First-principles data

formula  space group  functional  average Lu-site bond length (8 nearest neighbors) [Å]
fergusonite LuNbO4  C2/c  DFT-r2SCAN  2.316